Simulation summary

* bare (10-10) surface of wurtzite ZnO, recoil ejection of O from the surface, 7.89 eV recoil of the topmost O atom (3 O-Zn bonds to the surface) at 25° to the outward normal, random open azimuth, 1.34 nm² supercell, 0 K, one trajectory: r2SCAN molecular dynamics largest force drawing O back toward the surface 4.17 eV/Å, oxygen height increase Δh at peak force 1.21 Å, polar ejection angle θ as the O clears the surface 59 deg, kinetic energy of O parallel to the surface at the moment of escape 1.07 eV, slab KE as O clears the surface 0.42 eV, maximum atomic displacement in the slab as the O atom clears the surface 0.46 Å
* adsorbate-free rutile TiO₂(110), recoil ejection of O from the surface, 11.1 eV recoil of the topmost O atom (2 O-Ti bonds to the surface) at 50° to the outward normal, random open azimuth, 1.15 nm² supercell, 0 K, one trajectory: r2SCAN molecular dynamics largest force drawing O back toward the surface 5.10 eV/Å, oxygen height increase Δh at peak force 0.84 Å, polar ejection angle θ as the O clears the surface 55 deg, kinetic energy of O parallel to the surface at the moment of escape 0.52 eV, slab KE as O clears the surface 1.52 eV, maximum atomic displacement in the slab as the O atom clears the surface 0.57 Å